First-principles data

## PdCu₃N (copper palladium nitride) (space group #221), substitutional arsenic on the nitrogen site, 1 of 7 replaced
PBEsol results
N(E) within ~0.4 eV of E_F: 0.138 states/eV per atom